First-principles data

1. isolated system of one neutral sodium atom and one neutral scandium atom, lowest potential curve found, separated-atom asymptote set to zero: scalar-relativistic ωB97M-V (remark: not checked against measurements) V(r = 2.6 Å) 0.322 eV, V(r = 2.8 Å) 0.035 eV
2. isolated system of one neutral fluorine atom and one neutral iodine atom, lowest potential curve found, separated-atom asymptote set to zero: scalar-relativistic r²SCAN (remark: not checked against measurements) V(r = 1.1 Å) 43.37 eV, V(r = 1.2 Å) 24.12 eV, V(r = 1.3 Å) 12.48 eV, V(r = 1.4 Å) 5.512 eV, V(r = 1.5 Å) 1.400 eV, V(r = 1.6 Å) -0.957 eV
3. isolated system of one neutral krypton atom and one neutral hafnium atom, lowest potential curve found, separated-atom asymptote set to zero: scalar-relativistic CCSD(T) (remark: not checked against measurements; lacks spin-orbit coupling, which matters here) V(r = 1.1 Å) 143.3 eV, V(r = 1.2 Å) 96.24 eV, V(r = 1.3 Å) 65.06 eV, V(r = 1.4 Å) 44.63 eV, V(r = 1.5 Å) 30.93 eV, V(r = 1.6 Å) 21.58 eV
4. an isolated pair of neutral N and Ar atoms, lowest electronic state found, relative to the separate atoms: scalar-relativistic r²SCAN (remark: not checked against measurements) V(r = 0.35 Å) 860.3 eV, V(r = 0.4 Å) 619.8 eV, V(r = 0.45 Å) 463.4 eV, V(r = 0.5 Å) 357.1 eV, V(r = 0.6 Å) 219.7 eV, V(r = 0.7 Å) 129.6 eV
5. isolated system of one neutral beryllium atom and one neutral zinc atom, lowest potential curve found, separated-atom asymptote set to zero: scalar-relativistic r²SCAN (remark: not checked against measurements) V(r = 0.8 Å) 55.18 eV, V(r = 0.9 Å) 35.60 eV, V(r = 1 Å) 24.05 eV, V(r = 1.1 Å) 16.78 eV, V(r = 1.2 Å) 11.76 eV, V(r = 1.3 Å) 8.248 eV
6. an isolated pair of neutral He and S atoms, lowest electronic state found, relative to the separate atoms: scalar-relativistic LDA (remark: not checked against measurements) V(r = 0.25 Å) 534.9 eV, V(r = 0.3 Å) 381.0 eV, V(r = 0.35 Å) 279.2 eV, V(r = 0.4 Å) 206.4 eV, V(r = 0.45 Å) 153.0 eV, V(r = 0.5 Å) 113.5 eV
7. isolated system of one neutral calcium atom and one neutral ruthenium atom, lowest potential curve found, separated-atom asymptote set to zero: scalar-relativistic MP2 (remark: not checked against measurements) V(r = 1.3 Å) 22.61 eV
8. isolated system of one neutral carbon atom and one neutral iridium atom, lowest potential curve found, separated-atom asymptote set to zero: scalar-relativistic LDA (remark: not checked against measurements) V(r = 0.5 Å) 700.9 eV, V(r = 0.6 Å) 387.9 eV, V(r = 0.7 Å) 216.9 eV
9. isolated system of one neutral mercury atom and one neutral thallium atom, lowest potential curve found, separated-atom asymptote set to zero: scalar-relativistic LDA (remark: not checked against measurements; lacks spin-orbit coupling, which matters here) V(r = 2 Å) 4.869 eV, V(r = 2.2 Å) 1.483 eV, V(r = 2.4 Å) 0.097 eV, V(r = 2.6 Å) -0.417 eV, V(r = 2.8 Å) -0.555 eV
10. isolated system of one neutral helium atom and one neutral lithium atom, lowest potential curve found, separated-atom asymptote set to zero: scalar-relativistic r²SCAN (remark: not checked against measurements) V(r = 0.25 Å) 137.5 eV, V(r = 0.3 Å) 101.5 eV, V(r = 0.35 Å) 77.27 eV, V(r = 0.4 Å) 59.83 eV, V(r = 0.45 Å) 46.73 eV, V(r = 0.5 Å) 36.65 eV
11. isolated system of one neutral vanadium atom and one neutral cesium atom, lowest potential curve found, separated-atom asymptote set to zero: scalar-relativistic LDA (remark: not checked against measurements) V(r = 1.3 Å) 50.37 eV, V(r = 1.4 Å) 33.34 eV, V(r = 1.5 Å) 21.98 eV, V(r = 1.6 Å) 14.31 eV, V(r = 1.8 Å) 5.596 eV, V(r = 2 Å) 1.748 eV
12. isolated system of one neutral silver atom and one neutral lead atom, lowest potential curve found, separated-atom asymptote set to zero: scalar-relativistic Hartree-Fock (remark: not checked against measurements) V(r = 0.4 Å) 8506.1 eV, V(r = 0.45 Å) 5950.1 eV, V(r = 0.5 Å) 4307.1 eV, V(r = 0.6 Å) 2421.7 eV, V(r = 0.7 Å) 1407.9 eV, V(r = 0.8 Å) 839.7 eV
13. an isolated pair of neutral Br and Lu atoms, lowest electronic state found, relative to the separate atoms: scalar-relativistic Hartree-Fock (remark: not checked against measurements) V(r = 0.35 Å) 8541.0 eV, V(r = 0.4 Å) 5797.7 eV, V(r = 0.45 Å) 4077.4 eV, V(r = 0.5 Å) 2938.3 eV, V(r = 0.6 Å) 1554.5 eV, V(r = 0.7 Å) 861.0 eV
14. isolated system of one neutral barium atom and one neutral tungsten atom, lowest potential curve found, separated-atom asymptote set to zero: scalar-relativistic Hartree-Fock (remark: not checked against measurements; lacks spin-orbit coupling, which matters here) V(r = 1.2 Å) 143.6 eV, V(r = 1.3 Å) 96.28 eV, V(r = 1.4 Å) 64.98 eV, V(r = 1.5 Å) 43.95 eV, V(r = 1.6 Å) 29.81 eV, V(r = 1.8 Å) 14.20 eV
15. isolated system of one neutral germanium atom and one neutral bromine atom, lowest potential curve found, separated-atom asymptote set to zero: scalar-relativistic ωB97M-V (remark: not checked against measurements) V(r = 2 Å) -2.549 eV
16. isolated system of one neutral fluorine atom and one neutral bromine atom, lowest potential curve found, separated-atom asymptote set to zero: scalar-relativistic MP2 (remark: not checked against measurements) V(r = 1 Å) 40.36 eV, V(r = 1.1 Å) 21.49 eV, V(r = 1.2 Å) 10.52 eV, V(r = 1.3 Å) 4.158 eV, V(r = 1.4 Å) 0.527 eV, V(r = 1.5 Å) -1.465 eV